First-principles data

DFT (r2SCAN) gives V3Sn in Pm-3n a Fermi velocity of 1.09 10⁵ m/s.

DFT (r2SCAN) gives Sc2ZrSi2 in P4/mbm a Fermi velocity of 2.75 10⁵ m/s.

DFT (r2SCAN) gives Zr5NiSb3 in P63/mcm a Fermi velocity of 3.28 10⁵ m/s.

DFT (r2SCAN) gives TiTc2 in I4/mmm a Fermi velocity of 5.43 10⁵ m/s.

DFT (r2SCAN) predicts that Y3Ru in Pnma has a Fermi velocity of 2.34 10⁵ m/s.

DFT (r2SCAN) gives NbVAs in P-62m a Fermi velocity of 2.17 10⁵ m/s.

DFT (r2SCAN) gives Ta6NbAl in Pmm2 a Fermi velocity of 2.76 10⁵ m/s.

DFT (r2SCAN) gives ScZr3Cd4 in Im-3m a Fermi velocity of 3.77 10⁵ m/s.

DFT (r2SCAN) predicts that Ca5Pt3 in I4/mcm has a Fermi velocity of 4.75 10⁵ m/s.

DFT (r2SCAN) gives ReGa3 in P42/mnm a Fermi velocity of 2.16 10⁵ m/s.

DFT (r2SCAN) predicts that La3URu3 in R3c has a Fermi velocity of 2.07 10⁵ m/s.

DFT (r2SCAN) predicts that Sc5Tl3 in I4/mcm has a Fermi velocity of 1.79 10⁵ m/s.

DFT (r2SCAN) gives ZrTi6Nb in R3m a Fermi velocity of 2.42 10⁵ m/s.

DFT (r2SCAN) gives beta′-TiCu4 a Fermi velocity of 3.40 10⁵ m/s.

DFT (r2SCAN) gives ZrRh in Pnma a Fermi velocity of 4.13 10⁵ m/s.

DFT (r2SCAN) predicts that YScIr in Pnma has a Fermi velocity of 2.16 10⁵ m/s.

DFT (r2SCAN) predicts that ScCd3 in P63/mmc has a Fermi velocity of 5.51 10⁵ m/s.

DFT (r2SCAN) gives YIrGe in Pnma a Fermi velocity of 4.02 10⁵ m/s.

DFT (r2SCAN) gives Nb2V3Ga in Cm a Fermi velocity of 1.53 10⁵ m/s.

DFT (r2SCAN) predicts that LaNiSn in Pnma has a Fermi velocity of 2.99 10⁵ m/s.

DFT (r2SCAN) predicts that PaSc3Cd4 in Im-3m has a Fermi velocity of 3.34 10⁵ m/s.

DFT (r2SCAN) gives Pa2HfIn4 in P4/mbm a Fermi velocity of 2.52 10⁵ m/s.

DFT (r2SCAN) gives HfNiSi3 in Cmmm a Fermi velocity of 6.24 10⁵ m/s.

DFT (r2SCAN) gives Sc2MgGa2 in P4/mbm a Fermi velocity of 3.75 10⁵ m/s.